According to rev-vdW-DF2, Re on Mo's site beside O on S's site in free-standing monolayer 2H-MoS2 (remark: a lower bound, as the guest's own compounds aren't counted; not checked against measurements) has a formation energy of the uncharged defect under molybdenum-rich conditions, with rhenium from hexagonal close-packed rhenium and oxygen from O2 gas of -0.67 eV and a formation energy of the uncharged defect under sulfur-rich conditions, with rhenium from hexagonal close-packed rhenium and oxygen from O2 gas of -2.00 eV.
According to B2GP-PLYP-D3(BJ)//ωB97X-D3(BJ), the gas-phase dissociative electron attachment e⁻ + MoCl4(NEtMe) → MoCl3(NEtMe)⁻ + Cl (remark: not checked against measurements) has a thermodynamic energy threshold E_thr at 0 K of 0.51 eV.
According to PBE0-D3(BJ)/SMD//B3LYP-D4, the aqueous-phase reaction of OH⁻ with Ge(OH)3-GeH3 (Ge cluster model) that breaks the Ge-Ge bond (with 3 extra explicit water molecules and 1 M etchant, via an associative route) (remark: this method missed its lab check) has a ΔG(separated reactants → product complex) at 25 °C of 7.6 kJ/mol.
According to PBE0-D3(BJ)//ωB97X-D3(BJ), the gas-phase dissociative electron attachment e⁻ + GaH2Me → GaH2 + CH3⁻ (remark: not checked against measurements) has a thermodynamic energy threshold E_thr at 0 K of 3.20 eV.
According to r2SCAN, InP (space group F-43m) doped with 3.1×10²⁰ cm⁻³ Mg occupying 1.56% of the In sublattice (non-SOC calculation, ordered array of charge-neutral dopants, undoped r2SCAN+rVV10 cell parameters) (remark: not checked against measurements) has a rigid-band E_V − E_F of the undoped host at the same hole density of 0.112 eV and a D(E_F) for rigid bands of the pure host at matched hole density of 4.2e+21 per eV per cm³.
At the PBE0-D3(BJ)//ωB97X-D3(BJ) level, the complex of GaH(CH3)2 with BH2CH3 formed when Ga(CH3)3 and BH3 exchange ligands in the gas phase (total electron spin 0) (remark: not checked against measurements) shows a relative enthalpy at 298 K (vs. separated reactants) of -158.8 kJ/mol.
At the a collision-limit estimate on ωB97M-V//PBE0-D3(BJ) level, the gas-phase reaction GeCl3(OAc) → GeCl3 + OAc (remark: not checked against measurements) shows a log10 of an upper bound on the high-pressure rate constant in s⁻¹ at 200 °C of -20.9, a log10 of an upper bound on the high-pressure rate constant in s⁻¹ at 300 °C of -13.8 and a log10 of an upper bound on the high-pressure rate constant in s⁻¹ at 400 °C of -8.8.
According to HSE06-D3(BJ)//r2SCAN+rVV10, the reaction SiH4(g) → SiH3* + H* (dissociative adsorption) at two bonded surface atoms (bare Si and bare Si) on Si(110) with H termination away from the reaction site (1.25 nm² surface cell) (remark: not checked against measurements) has an energy of adsorption before reaction, with negative values for bound states of -0.46 eV and a reaction energy relative to the separated reactants of -2.44 eV.